Calculated properties

gas-phase reaction e + GeH3F → GeH2F + H⁺ + 2e / CCSD(T)//ωB97X-D3(BJ) (remark: not checked against measurements) / thermochemical threshold energy at 0 K: 17.23 eV
H⁻ + B(OH2)⁺ ion-pair channel of gas-phase BH(OH2) under electron impact / ωB97M-V//ωB97X-D3(BJ) (remark: not checked against measurements; a structure keeps a stray imaginary mode; the neutral has a lower form) / thermochemical threshold energy at 0 K: 8.99 eV
Br⁻ + TiBr2⁺ ion-pair channel of gas-phase TiBr3 under electron impact / CCSD(T)//ωB97X-D3(BJ) (remark: not checked against measurements) / thermochemical threshold energy at 0 K: 8.56 eV
gas-phase dissociative electron attachment e⁻ + NMe → N + CH3⁻ / ωB97M-V//ωB97X-D3(BJ) (remark: not checked against measurements) / thermochemical threshold energy at 0 K: 3.18 eV
gas-phase dissociative electron attachment e⁻ + Mo(CNMe) → Mo⁻ + CNMe, CNMe: methyl isocyanide / r2SCAN-D4//ωB97X-D3(BJ) (remark: not checked against measurements; a ground state's spin is unsure) / thermochemical threshold energy at 0 K: 0.57 eV
gas-phase dissociative electron attachment e⁻ + ZnEt(OSiH3) → ZnEt + SiH3O⁻ / r2SCAN-D4//ωB97X-D3(BJ) (remark: not checked against measurements) / thermochemical threshold energy at 0 K: 1.34 eV
fragmentation of an isolated CF3CH2I molecule into CF3⁻ and CH2I upon electron attachment, parent molecule: 1,1,1-trifluoro-2-iodoethane / CCSD(T)//ωB97X-D3(BJ) (remark: not checked against measurements) / thermochemical threshold energy at 0 K: 2.36 eV
gas-phase dissociative electron attachment e⁻ + Rh(allyl)(CO)2 → Rh(allyl)(CO)⁻ + CO / PBE0-D3(BJ)//ωB97X-D3(BJ) (remark: not checked against measurements) / thermochemical threshold energy at 0 K: 1.13 eV